With r2SCAN, we obtain for neutral V_Ni (site 1 of 3) in Ni7Sn (#187) (24-atom cell) a DOS near EF (about ±0.4 eV) of 1.058 states/eV per atom, a spin polarization near the Fermi level of -62.12 %, a total spin magnetic moment of the cell of 10.36 Bohr magnetons and a maximum spin magnetic moment on a single atom of 0.847 Bohr magnetons.

Calculations on the (100) facet of Mg2Y2Cu (#72) (12.7 Å film) with PET-OMat-S (machine-learned potential) yield a surface energy of 1.05 J m-2.

Calculations on Ag_Ti (site 1 of 2) in hexagonal barium titanate (#194) (1 in 6) with PBE0 (remark: doubtful: the cell's symmetry or starting geometry may have kept it from a lower structure) yield a theoretical largest energy gap near the Fermi level of 1.900 eV and a theoretical electronic gap between occupied and empty levels of 1.344 eV. As measured, undoped BaTiO3 (perovskite, P4mm) has a band gap of 3.3 eV (approximate).

With PBEsol, we obtain for the (11-20) facet of La2PdAgGe2 (#187) (11.0 Å film) a theoretical band-gap energy of 0.00 eV.

With r2SCAN, we obtain for ScGaIn2N4 (#6) an average volume per atom of 14.2 Å^3/atom.

With HSE06, we obtain for a thin (101)-oriented layer of Pt3Ga (about 9 Å thick, with Co for the outermost Pt) a theoretical band-gap energy of 0.00 eV.

With PET-OMat-S (machine-learned potential), we obtain for the (10-10) facet of RhNi2Te6 (#162) (17.5 Å film) a surface energy of 0.58 J m-2.

Calculations on Gd_Ti in cubic strontium titanate (1 in 8) with PBEsol yield a lattice parameter a of 3.945 Å, an average bond length at the dopant site (6 nearest neighbors) of 2.096 Å and a volumetric strain based on volume per atom of 4.226 %.

Calculations on Ru_Co in B2 CoFe (1 in 16) with PBEsol yield a DOS near EF (about ±0.4 eV) of 0.848 states/eV per atom, a spin polarization near the Fermi level of -59.50 % and a maximum spin magnetic moment on a single atom of 2.779 Bohr magnetons.

With RS-DDH, we obtain for Cs2LiTlCl6 (#225) a theoretical electronic gap between occupied and empty levels of 3.870 eV.

Calculations on the (100) facet of dittmarite-type KH2MnPO5 (11.3 Å film) with PET-OMat-S (machine-learned potential) (remark: not the ground state) yield a surface energy of 0.41 J m-2.

Calculations on the (11-20) surface of ZrTi2Pt3Si3 (P3m1) (4.2 Å film) with WC (remark: doubtful: it includes the strain energy of another functional's geometry) yield a surface energy of 2.20 J m-2.

Calculations on a thin (100)-oriented layer of Zr2Ge (about 10 Å thick) with LDA yield a DOS near EF (about ±0.2 eV) of 1.130 states/eV per atom.

With PET-OMat-S (machine-learned potential), we obtain for neutral Ar_i in MgAgZn2Se4 (#121) (32-atom cell, from the pure elements) (remark: doubtful: the cells may differ in a second way, such as a distortion that only some of them made, so their differences needn't come from the stated change) a formation energy E_f of 1.44 eV.

With HSE06, we obtain for the (100) facet of sodium copper trifluoride (#62) (5.6 Å film) a theoretical band-gap energy of 4.32 eV.

With HSEsol, we obtain for Au3In4Sn2 (#164) a DOS near EF (about ±0.4 eV) of 0.321 states/eV per atom.

With HSE06, we obtain for Ag substituting for Zn in Cu2ZnSnS4 (I-42m) (1 in 4) a theoretical largest energy gap near the Fermi level of 1.114 eV and a theoretical electronic gap between occupied and empty levels of 0.000 eV.

Calculations on neutral V_As (site 8 of 8) in In5Al3As8 (#6) (32-atom cell) with r²SCAN+D3(BJ) (remark: doubtful: the moment doesn't fit the electron count, so bands are partly filled on this k-mesh) yield a theoretical electronic gap between occupied and empty levels of 0.000 eV.

With r2SCAN, we obtain for the (110) facet of V5Mo3 (#123) (10.7 Å film) a surface energy of 2.74 J m-2.

Calculations on CoPt3Ni2Al5Cd (#1) (far pair) with r2SCAN (remark: not the ground state) yield a DOS near EF (about ±0.4 eV) of 0.333 states/eV per atom, a spin polarization near the Fermi level of -6.83 %, a total spin magnetic moment of the cell of 3.242 Bohr magnetons and a maximum spin magnetic moment on a single atom of 1.574 Bohr magnetons.

Calculations on a neutral Se vacancy (site 4 of 4) in Cd5HgSe4Te2 (Cm) (36-atom cell) with HSE06 yield a theoretical largest energy gap near the Fermi level of 1.273 eV and a theoretical electronic gap between occupied and empty levels of 1.273 eV.

Calculations on Hf2CoNiSi4 (Pm) with r2SCAN yield a lattice parameter a of 5.141 Å, a unit cell dimension b of 3.823 Å, a lattice parameter c of 6.134 Å, a theoretical density of 8.867 g/cm^3, an average nearest-neighbor distance of 2.431 Å and a mean interatomic distance between silicon and its 3 nearest neighbouring atoms of 2.362 Å.

With PET-OMat-S (machine-learned potential), we obtain for the (110) facet of MgHfPt2Bi2 (#122) (9.1 Å film) a surface energy of 0.93 J m-2.

Calculations on Ge_Pt in moncheite (platinum ditelluride) (1 in 9) with PBEsol yield a DOS near EF (about ±0.4 eV) of 0.381 states/eV per atom.